Calculated properties

G0W0 with spin-orbit coupling predicts that Cs3I4K (Pm-3m) has a theoretical band gap Eg of 6.06 eV.
HSE06 predicts that AuKSe (Cmcm) has a theoretical band gap Eg of 2.74 eV.
r2SCAN predicts that Ag3PO4 (P-43n) has a theoretical band gap Eg of 0.59 eV.
HSE06 gives BeSiF6 (Imm2) a theoretical band gap Eg of 9.60 eV.